First-principles data

Calculations on monoclinic C$_{4}$H$_{2}$N$_{5}$NaO (P2$_{1}$/c) with r2SCAN+rVV10 yield a mean Bader basin volume (Na) of 8.7 Å³, a mean Bader basin volume (C) of 9.2 Å³, a mean Bader basin volume (O) of 20.4 Å³, a mean Bader basin volume (N) of 17.5 Å³ and a mean Bader basin volume (H) of 2.0 Å³. With DFT-r2SCAN, we obtain for tetragonal TiCoPt$_{2}$ (I4/mmm) a unscreened plasma energy of free electrons of 4.59 eV, a least unscreened plasma energy over polarisations of 4.06 eV, a lowest plasmon of 21.24 eV, an interband onset of 0.37 eV, a sunlight absorbed by an opaque piece of 42 % and a daylight through a 10 nm film of 11 %. Calculations on orthorhombic CaIrSi$_{2}$ (Cmcm) with DFT-r2SCAN yield an interband ε2 (3 eV) of 8.5 and an interband ε2 (5 eV) of 7.2. With DFT-r2SCAN, we obtain for rhombohedral Sc$_{4}$Rh$_{2}$PdZn (R$\bar{3}$m) a field gradient Vzz (Zn) of 0.00 ×10²¹ V/m².